First-principles data

KNb4O5F in P4/mmm / r2SCAN / calculated band gap 0.0 eV
SrInF5 in C2/c / r2SCAN / rms displacement along one axis at 0 K (Sr) 0.041 Å / rms displacement along one axis at 0 K (In) 0.036 Å / rms displacement along one axis at 0 K (F) 0.076 Å